| Formula | Space group | System | Method | Remark | Result |
|---|---|---|---|---|---|
| Ag8In | I4/mmm | - | PBEsol | - | formation energy -0.03 eV atom⁻¹ |
| hexagonal ScLa3Sb5 | P6_3/mcm | - | PBEsol | - | density 7.197 g/cc; mean nearest-neighbor separation 3.075 Å; a 9.514 Å; c lattice constant 6.302 Å; mean bond length between the Sc site and its 8 nearest neighbours 2.986 Å |
| hexagonal ZnAu5 | P-62m | - | optB88-vdW | - | theoretical band gap E_g 0.00 eV |
| SbS | P-3m1 | - | rVV10 | - | cell volume per atom 26.5 Å^3/atom |
| cubic PbAu2Gd | Fm-3m | - | r2SCAN | - | cell volume per atom 22.8 Å^3/atom |
| tetragonal GaPt5As | P4/mmm | strained +1.5% in shear between [100] and [001] | r2SCAN-L | - | D(E) averaged from about 0.2 eV below to about 0.2 eV above E_F 0.163 states/eV per atom |
| CaWSe4 | P2/c | - | mBEEF | doubtful: the gap is so narrow that the bands may be inverted | hole effective mass (harmonic mean over directions) 0.501 mₑ |
| monoclinic Sn2S3Se | C2/m | - | HSE06+D3 | - | cell volume per atom 24.6 Å^3/atom |
| monoclinic SnMg3SrN4 | Cm | - | PBEsol | - | elastic-constant Debye temperature T_D 459.9 K |
| rhombohedral BiRbS2 | R3m | - | TM | - | cell volume per atom 28.3 Å^3/atom |
| V2MoGe6 | C222 | - | r2SCAN | - | elastic-constant Debye temperature T_D 517.3 K |
| monoclinic Ag3Li2KO6 | C2/m | - | r2SCAN | - | density 4.915 g/cc; mean nearest-neighbor separation 2.062 Å; a 10.55 Å; unit-cell parameter b 11.00 Å; c lattice constant 6.532 Å; lattice angle β of the conventional cell 122.6 ° |
| Ti2P2O9 | P21/c | +1.6% uniaxial strain along [010], other dimensions held | r2SCAN | doubtful | electron effective mass m* 5.78 mₑ |
| orthorhombic indium(III) antimonide (InSb) | Cmcm | strained +1.5% in shear between [010] and [100] | MACE-MPA-0 (machine-learned potential) | - | total energy per atom referenced to zero strain 0.276 meV atom⁻¹; shear stress 0.200 GPa |
| rhombohedral Cd4Ni2Pt | R-3m | - | SevenNet-l3i5 (machine-learned potential) | without LO-TO splitting | highest Γ-point phonon frequency 189 1/cm |
| rhombohedral Ag2Te3 | R-3m | - | rVV10 | without LO-TO splitting | highest Γ-point phonon frequency 118 1/cm |
| PuIn3 | Pm-3m | - | MACE-MPA-0 (machine-learned potential) | not the ground state | cell volume per atom 25.4 Å^3/atom |
| trigonal V3TaHf2C4 | P-3m1 | - | r2SCAN | - | cell volume per atom 12.6 Å^3/atom |
| tetragonal GaBN2 | P-4m2 | ε = +2% along [110], all other strain components zero | SCAN | doubtful: the result may have an error that comes from the set-up or the analysis | electron effective mass m* 0.45 mₑ |
| tetragonal Sb3Ga2N5 | I-4m2 | - | SevenNet-l3i5 (machine-learned potential) | without LO-TO splitting | highest Γ-point phonon frequency 610 1/cm |
| rhombohedral Al4CdSb4Se | R3m | - | HSE06 | - | formation energy -0.39 eV atom⁻¹ |
| orthorhombic Al4SrBaGe4 | Cmmm | - | PET-OMat-S (machine-learned potential) | doubtful: it relaxed to a cell whose proportions differ from the given one's by over 8% | cell volume per atom 23.3 Å^3/atom |
| monoclinic PtMnSeS3 | Cm | - | rev-vdW-DF2 | - | mean bond length between the Pt site and its 6 nearest neighbours 2.423 Å |
| CdZnSSe | R3m | +2.25% shear strain between [1-100] and [0001] | Stillinger-Weber (force field) | - | total energy per atom referenced to zero strain 1.209 meV atom⁻¹; shear stress 0.728 GPa |
| TiNiAl6 | C2/m | C2/m order with 50% unlike pairs | PBEsol | - | cell volume per atom 14.8 Å^3/atom |
| CoPt7 | Fm-3m | +2% biaxial strain in the (001) plane | HSE06 | doubtful | cell volume per atom 15.1 Å^3/atom |
| tetragonal BiMnLi | P4/nmm | - | LDA | - | theoretical band gap E_g 0.19 eV |
| Rb2CaMgSb2 | P-4m2 | -0.5% uniaxial strain along [001] | PET-MAD-S 1.6 (machine-learned potential) | - | cell volume per atom 37.1 Å^3/atom |
| tetragonal Al8Fe4La | I4/mmm | -1.5% (001) biaxial strain | TM | - | magnetization M 0.45 μB/atom |
| cubic silver tetracyanoborate (AgBC4N4) | P-43m | under an applied pressure of 6 GPa | WC | - | cell volume per atom 16.7 Å^3/atom |
| BaNiO2 | Cmcm | +1.6% biaxial strain in the (100) plane | HSE06 | - | theoretical minimum direct energy gap 2.981 eV; hole effective mass (harmonic mean over directions) 1.780 mₑ; avg. in-plane stress (+ = tension) 2.788 GPa |
| Y3GaO6 | Cmc21 | +2% biaxial strain in the (001) plane, other dimensions held | PBEsol | - | total energy per atom referenced to zero strain 9.716 meV atom⁻¹; avg. in-plane stress (+ = tension) 5.976 GPa |